According to AM05, the Ba_In⁰ defect in In₂BaS₂Se₂ (space group #66) (28-site supercell, all Δμ = 0 relative to the elemental phases) (remark: doubtful: it includes the strain energy of another functional's geometry) has a ΔE_f of -0.82 eV.

According to PET-OMat-S (machine-learned potential), Al substituting for Ga in HfCoNiGa (space group F-43m) (1 in 8) has an energy of substitution of -0.37 eV.